Computed values

Task: estimate the rMS-RPBEl result for In2RhBa (Cmcm).
Answer: electronic density of states near the Fermi level (within about 0.2 eV) 0.510 states/eV per atom

Q: What does DFT (PBEsol) give for Al3Cu2Ru (P4/mmm) (remark: doubtful)?
A: The electronic density of states near the Fermi level (within about 0.4 eV) is 0.235 states/eV per atom.

Q: What does r2SCAN+D3(BJ)-ATM give for P_Se (site 3 of 5) in Hg2Cd3Se5 (Cm) (1 in 15)?
A: The calculated width of the largest electronic gap close to EF is 0.371 eV and the calculated energy of the lowest unoccupied state relative to the highest occupied state is 0.000 eV.

Task: estimate the DD-r2SCANH result for Li3Cs3As2 (R-3m).
Answer: calculated width of the largest electronic gap close to EF 2.314 eV and calculated energy of the lowest unoccupied state relative to the highest occupied state 2.314 eV

Task: estimate the vdW-DF-C09 result for Bi_Nb in Nb4LaLi3O12 (Im-3) (1 in 8) (remark: doubtful: it includes the strain energy of another functional's geometry).
Answer: substitutional energy 5.25 eV

Task: estimate the rev-vdW-DF2 result for Vac_Ga^{×} in GaAuBa3 (Fmmm) (30-atom cell, from the pure elements).
Answer: ΔEf 1.70 eV

Task: estimate the HISS result for SnZr2La (Cmcm).
Answer: electronic density of states near the Fermi level (within about 0.2 eV) 0.726 states/eV per atom

Q: What does MACE-MPA-0 (machine-learned potential) give for Sc2Nb2Fe2SiGe3 (Cm)?
A: The G_VRH is 67.22 GPa, the Hill Young's modulus EH is 172.4 GPa, the highest Gamma-point phonon wavenumber of the calculated cell is 397.7 cm⁻¹, the ΔH_mix relative to ScNbFeSi2 (C2/m) and ScNbFeGe2 (C2/m) is -28.31 meV per atom, the Voigt-Reuss-Hill Poisson ratio ν_VRH is 0.283 and the isotropic aggregate VP is 5.807 km s⁻¹.